DFT results

Within RPBE, CsCl-type NiAl (remark: not checked against measurements) is found to have a squared Drude plasma energy of 48.7 eV².

Within r2SCAN + spin-orbit coupling, tetragonal Mo5Si3 (I4/mcm) (remark: not checked against measurements) is found to have a squared Drude plasma energy (along a) of 12.1 eV² and a squared Drude plasma energy (along c) of 10.1 eV².

tetragonal YCo2Si2 (I4/mmm, #139) was studied in r2SCAN (remark: not checked against measurements), where its squared Drude plasma energy (along a) equals 12.0 eV² and its squared Drude plasma energy (along c) equals 26.3 eV².

half-Heusler MgNiSb (F-43m, #216) was studied in r2SCAN (remark: not checked against measurements), where its squared Drude plasma energy equals 34.7 eV².

Within r2SCAN, cubic LiIrIn2 (Fm-3m, #225) (remark: not checked against measurements) is found to have a squared Drude plasma energy of 49.8 eV².

Within PBEsol, tetragonal Ta3Be2 (P4/mbm, #127) (remark: not checked against measurements) is found to have a squared Drude plasma energy (along a) of 16.5 eV² and a squared Drude plasma energy (along c) of 30.6 eV².

Within RPBE, tetragonal YAu2Si2 (I4/mmm, #139) (remark: not checked against measurements) is found to have a squared Drude plasma energy (along a) of 23.9 eV² and a squared Drude plasma energy (along c) of 25.0 eV².

rhombohedral LaNi2Si (R-3m, #166) was studied in r2SCAN (remark: not checked against measurements), where its squared Drude plasma energy (along a) equals 31.9 eV² and its squared Drude plasma energy (along c) equals 10.2 eV².